Simulation summary

## α-alumina (R-3c, no. 167), Pt substitutional on Al, total spin moment of 1 μB in the 0 charge state and 2 μB in the -1 charge state
DD-r2SCAN results
remark: such values missed their lab check
structural relaxation energy of the q = 0 state from the atomic positions of the q = -1 state: 1.74 eV
HR factor, q = 0, starting at the q = -1 geometry: 30
effective mode energy in charge state 0, one-dimensional 0/-1 configuration coordinate: 50 meV
structural relaxation energy of the q = -1 state from the atomic positions of the q = 0 state: 1.85 eV
HR factor, q = -1, starting at the q = 0 geometry: 35
effective mode energy in charge state -1, one-dimensional 0/-1 configuration coordinate: 46 meV

## 4H-SiC (P63mc), B on C's site next to interstitial H, on the quasi-cubic site of C, net spin 1 μB at charge -1 and 0 μB at charge -2
HSE06 results
remark: one charge is never the lowest (negative U); the pair isn't bound at some charges; from an extrapolated curve; such values missed their lab check
structural relaxation energy of the q = -2 state from the atomic positions of the q = -1 state: 1.71 eV

## α-quartz silica (P3221, no. 154), vacancy on the Si sublattice neighboring a P substitutional on Si, total spin moment of 0 μB in the -1 charge state and 1 μB in the -2 charge state
HSE06 results
remark: a lower electronic state was found; one charge is never the lowest (negative U); such values missed their lab check
structural relaxation energy of the q = -1 state from the atomic positions of the q = -2 state: 3.43 eV

## wurtzite GaN (P63mc), Be on Ga's site next to Sc on Ga's site, net spin 1 μB at charge 0 and 0 μB at charge -1
HISS results
remark: from an extrapolated curve; such values missed their lab check
structural relaxation energy of the q = 0 state from the atomic positions of the q = -1 state: 1.33 eV
HR factor, q = 0, starting at the q = -1 geometry: 33

## ordered Hf0.5Zr0.5O2 (Pc, no. 7), N in an interstitial position, total spin moment of 0 μB in the -1 charge state and 1 μB in the -2 charge state
HSE06 results
remark: one charge is never the lowest (negative U); such values missed their lab check
structural relaxation energy of the q = -1 state from the atomic positions of the q = -2 state: 2.99 eV
HR factor, q = -1, starting at the q = -2 geometry: 48
effective mode energy in charge state -1, one-dimensional -1/-2 configuration coordinate: 61 meV
effective mode energy in charge state -2, one-dimensional -1/-2 configuration coordinate: 44 meV

## baddeleyite-type hafnium oxide, vacancy on the O sublattice neighboring a C substitutional on O, at O sites with 4 Hf neighbors (average 2.20 Å) and 3 Hf neighbors (average 2.08 Å), spin moment 0 μB in the +2 charge state and 1 μB in the +1 charge state, with the +1 charge state in a metastable structure
HSE06 results
remark: it has rearranged away from the named sites; one charge is never the lowest (negative U); such values missed their lab check
structural relaxation energy of the q = +2 state from the atomic positions of the q = +1 state: 1.38 eV
structural relaxation energy of the q = +1 state from the atomic positions of the q = +2 state: 1.13 eV